Simulation summary

| Formula | Space group | Case | Functional | Remark | Result |
|---|---|---|---|---|---|
| MgY2 | Cmcm | (001) surface, 8.1 Å film | HSE06 | doubtful: it includes the strain energy of another functional's geometry | surface energy per unit area 1.02 J/m^2 |
| In3Ga3P4As2 | Pmm2 | neutral As-site vacancy (next to 2 Ga and 2 In), cell size N_atoms = 24 | PBEsol | doubtful | total magnetic moment per cell 0.469 Bohr magnetons; maximum atom-resolved spin moment 0.042 Bohr magnetons |
| zinc-blende indium antimonide | - | Rh atom occupying an In lattice site, 1 out of 16 | SevenNet-l3i5 (machine-learned potential) | - | ΔE_sub 0.85 eV |
| Zn5SSe4 | I-4 | - | PET-MAD-S 1.6 (machine-learned potential) | - | atomic volume 22.1 Å3/atom |